Computed values

ordered FrNa3Te1.5Se0.5 in No. 42 | DFT-PBEsol (remark: without LO-TO splitting) | highest zone-center phonon frequency: 196 cm-1
LiSb3O4Cl2 in No. 38, +2% biaxial strain in the (100) plane | DFT-PBEsol | lowest optical phonon at the zone centre (negative if imaginary): 73.33 cm⁻¹
ordered Cd0.25Zn0.75Se0.25Te0.75 in No. 160 | DFT-PBEsol | elastic constant C33: 89.13 GPa | elastic constant C44: 18.94 GPa | highest zone-centre vibration of the computed cell: 184.8 cm⁻¹ | Poisson's ratio (Hill average): 0.315 | longitudinal speed of sound in a polycrystal: 3.711 km/s | transverse speed of sound in a polycrystal: 1.929 km/s
RbHI2 in No. 15, on the lattice of CsHI2 | DD-r²SCANH | calculated band gap: 6.20 eV
Y2Zr2PbSb in Imma | hybrid DFT (HSE06) (remark: doubtful) | energy of mixing from YZrPb and YZrSb in the P4/nmm structure: -3.844 meV/atom
gallium telluride Ga2Te3 in No. 109, -1.5% biaxial strain in the (001) plane | DFT-PBEsol (remark: doubtful) | static dielectric constant: 11.1
Zr2TiGeO8 in No. 47 | DFT-PBEsol | highest zone-centre vibration of the computed cell: 847.2 cm⁻¹
AgBaIrH6 in F-43m | hybrid DFT (HSE06) | calculated smallest direct gap: 4.564 eV
SrYAl2 intermetallic in No. 38 | DFT-PBEsol | lowest optical phonon at the zone centre (negative if imaginary): 105.4 cm⁻¹
AlSeF in No. 12 | r²SCAN+D3(BJ) (remark: without LO-TO splitting) | highest zone-center phonon frequency: 711 cm-1
Ti3NbRu intermetallic in No. 160 | SCAN (remark: doubtful: it includes the strain energy of another functional's geometry) | formation energy: -0.36 eV/atom
Ti3Al intermetallic in No. 139 | DFT (r2SCAN) | phonon-limited resistivity at 300 K: 47.2 μΩ cm; vs lab value: Ti3Al (P63/mmc): resistivity 210 μΩ cm